Calculated properties

When orthorhombic Bi2Se3 (Pnma) is calculated with Boltzmann equation in r²SCAN+rVV10, the share of the lattice thermal conductivity that is tunnelling between modes at 300 K by the Boltzmann equation in r2SCAN is 18.15 %, the mean width of the phonons, as a share of their frequency, at 300 K by the Boltzmann equation in r2SCAN is 3.76 % and the mean lattice thermal conductivity at 300 K by the Boltzmann equation in r2SCAN is 0.91 W/(m K). Measurements on Bi2Se3 (tetradymite, R-3m) find a thermal conductivity of 2.4 W/(m K) (300 K). When CaMg2N2 (P-3m1) is calculated with Boltzmann equation in r²SCAN, the share of the lattice thermal conductivity that is tunnelling between modes at 300 K by the Boltzmann equation in r2SCAN is 2.06 %, the ratio of the best direction's lattice thermal conductivity to the worst's at 300 K by the Boltzmann equation in r2SCAN is 1.27, the lattice thermal conductivity in r2SCAN at 300 K in the worst direction is 12.8 W/(m K), the mean width of the phonons, as a share of their frequency, at 300 K by the Boltzmann equation in r2SCAN is 1.59 % and the mean lattice thermal conductivity at 300 K by the Boltzmann equation in r2SCAN is 15.13 W/(m K). We ran Boltzmann equation in r²SCAN+rVV10 on Sr3SbBO3 (P63/mmc) and found that its share of the lattice thermal conductivity that is tunnelling between modes at 300 K by the Boltzmann equation in r2SCAN is 4.13 %, its ratio of the best direction's lattice thermal conductivity to the worst's at 300 K by the Boltzmann equation in r2SCAN is 1.05, its lattice thermal conductivity in its worst direction at 300 K by the Boltzmann equation in r2SCAN is 3.18 W/(m K), its mean width of the phonons, as a share of their frequency, at 300 K by the Boltzmann equation in r2SCAN is 1.87 % and its mean lattice thermal conductivity in r2SCAN with dispersion forces at 300 K is 3.28 W/(m K). We ran Boltzmann equation in r²SCAN on Ba3In2O6 (barium indium oxide) (I4/mmm) and found that its share of the lattice thermal conductivity that is tunnelling between modes at 300 K by the Boltzmann equation in r2SCAN is 15.36 %, its ratio of the best direction's lattice thermal conductivity to the worst's at 300 K by the Boltzmann equation in r2SCAN is 1.38, its lattice thermal conductivity in its worst direction at 300 K by the Boltzmann equation in r2SCAN is 1.89 W/(m K), its mean width of the phonons, as a share of their frequency, at 300 K by the Boltzmann equation in r2SCAN is 5.38 % and its mean lattice thermal conductivity in r2SCAN at 300 K is 2.38 W/(m K).